[PBEsol ΔSCF on r2SCAN+rVV10 geometries] fluorinated monoclinic HfO2(001), with 7.6 bridging F per nm², surface Hf atom (bonded to 4 O and 2 F, and to N of the adsorbate; 0.9 Å below the adsorbate-free surface's top heavy atom) beside intact adsorbed SiMe2(NMe2)2, coverage 0.95 per nm² (remark: its lab check passed, but had no case like this; one of several forms of this termination; the surface is metastable, as it has a lower form; its calibration, in a metal, may not carry over; less sure for a transition metal in a compound): core-level Hf 4f7/2 binding energy (from the vacuum level of the adsorbate-free surface, calibrated to one measured line) = 22.24 eV